DFT results

Calculations on strontium cadmium arsenide (Sr2Cd2As3) (C2/m, No. 12) with HSE06 with spin-orbit coupling yield an excess of the least direct gap over the band gap by HSE06 with spin-orbit coupling of 0.05 eV and a narrowing of HSE06's band gap by spin-orbit coupling of 0.02 eV.
With r2SCAN meta-GGA, we obtain for manganese palladium germanide (Mn9Pd10Ge8) (Cm, No. 8) a largest atomic moment of 4.11 μB, a magnetisation of 0.73 T, a size of the spin polarisation at Fermi level of 9 % and a lead of parallel spins over the best other order of -12 meV per magnetic atom.
With r²SCAN+rVV10, we obtain for the (211) surface of Sr2ZnGe2OSe6 (P-42_1m, No. 113) a surface energy of 0.58 J/m².
Calculations on lithium lutetium oxide (Li10Lu10O19) (P2_1/m, No. 11) with r2SCAN meta-GGA yield a formation energy of -3.08 eV per atom.
With HSE06 hybrid DFT, we obtain for rhombohedral lanthanum oxide fluoride a magnetic moment of 0.00 μB per atom.
Calculations on the (11-22) surface of C14 HfAl2 (P6_3/mmc, No. 194) with r2SCAN meta-GGA yield a surface energy of 1.81 J/m².
With r²SCAN+rVV10, we obtain for lead chloroiodide (PbICl) (P4/nmm, No. 129) a magnetic moment of 0.00 μB per atom.
Calculations on the (111) surface of Ir7As5Te2Se9 (P1) with r²SCAN+rVV10 (remark: may be polar) yield a surface energy of 1.30 J/m².